Cu2ScSi2 (I4/mmm) by r2SCAN meta-GGA (remark: not checked against measurements) => electron-phonon coupling constant λ 0.173, transport electron-phonon coupling constant λ_tr along a 0.193, λ_tr along the c axis 0.174, ω_log 23.3 meV
ZB indium(III) arsenide, Ti_In, q = +1, no scattering by free electrons or holes by PBEsol (partly with r²SCAN force constants) + T-matrix and Boltzmann transport (remark: the same calculation in r2SCAN missed its lab check on dopants that give free carriers; the defect's scattering is probably a little low; the host's gap nearly or wholly closes in this functional) => lattice thermal conductivity (LTC) with 1 × 10^17 defects/cm^3 at T = 300 K 20.8 W/(m·K), lattice thermal conductivity at 300 K for a defect concentration of 1 × 10¹⁸ cm⁻³ 20.6 W/(m·K), κ_ph (T = 300 K, n_def = 1 × 10¹⁹ cm⁻³) 19.0 W/(m·K), lattice thermal conductivity (LTC) with 1 × 10^20 defects/cm^3 at T = 300 K 12.6 W/(m·K), lattice thermal conductivity at 300 K for a defect concentration of 1 × 10²¹ cm⁻³ 5.68 W/(m·K)
three-Ga-backed N dangling-bond trap near Si3N4 on polar-face Al0.25Ga0.75N, 0.9 Å into the Al0.25Ga0.75N from interface 2, the N face, (000-1), of Al0.25Ga0.75N against Si3N4, total charge 0, reaction: N• + H2 → N-H + H by r²SCAN+rVV10 + transition-state theory with a kT/h prefactor (remark: one path at one site in one model; the released atom ends up bonded, not free; not checked against measurements) => zero-point-corrected log10 of the reverse reaction rate in s⁻¹ at 125 °C 1.3, zero-point-corrected log10 of the reverse reaction rate in s⁻¹ at 400 °C 6.3
gas-phase reaction SiMe3(OtBu) → SiMe3 + OtBu by ωB97M(2)//PBE0-D3(BJ) (remark: not checked against measurements) => bond dissociation enthalpy (BDE) at 298 K 496.4 kJ/mol
PSG with a 1:8 P:Si atomic ratio (modeled as Si32P4O74), one NO molecule, saddle point at the diffusion bottleneck in one simulation cell, ring of 9 Si + 1 P + 10 O, center 2.25 Å from the nearest unperturbed host atom, closest contact d(N–O) = 2.37 Å by r²SCAN+rVV10 (remark: the glass is a bond-switching model; the search can miss sites where the gas takes an electron or reacts) => QTAIM charge of the molecule -0.07 e, integrated spin density on the molecule divided by the free-molecule value 0.97, intramolecular bond distance 1.173 Å, greatest distance moved by any atom of the glass 0.49 Å, strain energy stored in the glass 0.34 eV
zinc-blende-type GaN alloyed with Zn and Ta at cation fractions of 4.17% and 2.08%, respectively, zero external stress, random alloy modelled by one Ga45Zn2TaN48 SQS by r²SCAN+rVV10 => effective coordination of N atoms 4.0, mean interatomic distance from N to its bonded neighbors 1.947 Å
aqueous-phase scission of the aluminum–nitrogen bond in Al(OH)2(H2O)-NHAl(OH)2(H2O) (a molecular model for AlN) by the Cl⁻ ion, explicit solvation by 3 further H2O, 1 mol dm⁻³ etchant, mechanism in which the metal first coordinates the new ligand by ωB97M-V/C-PCM//B3LYP-D4 (remark: this method missed its lab check; includes the metal's uptake of water; the metal may hold too few waters; forms with a further bridge, which can be much lower, were left out) => Gibbs energy change ΔG for forming the prereaction complex from the separated reactants at 25 °C -0.1 kJ/mol, intermediate free energy referenced to the free reactants (bond not yet broken, entering group other than water bonded to the metal, 25 °C) 8.1 kJ/mol, G_rel(TS2) at 25 °C (Al–N bond rupture, isolated reactants = 0) 41.0 kJ/mol, G(product complex) − G(separated reactants) at 25 °C -26.9 kJ/mol
low-density a-InGaZnO4 model with ρ = 5.24 g·cm⁻³, metal atom (of those within 4 Å) whose 1s level changes most at an O vacancy (charge +2) by HSE06 ΔSCF on r²SCAN geometries (remark: not checked against measurements; a learned potential made the glass; without the cell's charged background, about 0.2 eV higher per unit of positive charge; some sites include a lasting rearrangement of the glass) => mean Ga 2p core-level binding-energy shift over 7 Ga sites (relative to the Ga mean in the defect-free film) 0.68 eV, minimum Ga 2p core-level binding-energy shift over 7 Ga sites (relative to the Ga mean in the defect-free film) -0.59 eV, ΔBE(Ga 2p) relative to the Ga mean in the defect-free film (max of 7 Ga sites) 1.79 eV